DFT results

At the MACE-MPA-0 (machine-learned potential) level, PbSn5Se6 [C2/m] shows a formation energy of -0.46 eV per atom.

At the r2SCAN meta-GGA level, BeMg3S4 [I-42m] shows an elastic constant C13 of 57.75 GPa, an elastic constant C33 of 88.55 GPa, an elastic constant C44 of 39.72 GPa, a Poisson's ratio (Hill average) of 0.320, a longitudinal speed of sound in a polycrystal of 7.028 km/s and a transverse speed of sound in a polycrystal of 3.615 km/s.

At the DFT (PBEsol) level, Au2SnBi [P3m1] (in the Cu2SnBi lattice) shows a density of states within about 0.4 eV of the Fermi level of 0.338 states/eV per atom.

At the DFT (PBEsol) level, Na2ScSbTe4 [P2/m] (remark: doubtful) shows a mean electronic relative permittivity of 12.58 and a long-wavelength refractive index (mean over directions) of 3.547.